Calculations on Ag2TeSe2 (C2/m) with r2SCAN+rVV10 yield an interband ε2 (0.5 eV) of 7.7, an interband ε2 (0.75 eV) of 6.8, an interband ε2 (1 eV) of 11, an interband ε2 (1.25 eV) of 14, an interband ε2 (1.5 eV) of 15 and an interband ε2 (2 eV) of 19.